Computed values

r²SCAN predicts that 4H-SiC (space group P6₃mc) in which Cd replaces 2.78% of the C atoms (1.3×10²¹ cm⁻³) (periodic array of neutral dopants, site beside 4 Si (hexagonal), at the undoped r2SCAN lattice, a competing form, moved to the site beside 4 Si (quasi-cubic), site symmetry 3m) (remark: not checked against measurements) has an energy relative to the preferred form with site symmetry 3m of 0.20 eV, a mean nearest-neighbor distance of Cd of 2.251 Å, a shortest nearest-neighbor distance of Cd of 2.228 Å, a longest nearest-neighbor distance of Cd of 2.259 Å, a displacement of Cd from the lattice site of 0.08 Å and a magnetic moment per dopant of 0.20 μB.